Simulation summary

crystal	symmetry	method	CIELAB lightness	colour parameter a*	CIELAB b* (+ yellow, − blue)	CIE 1976 a,b chroma
Ag2 Al1 Ga3	C2/m	r²SCAN	90	-1	1	1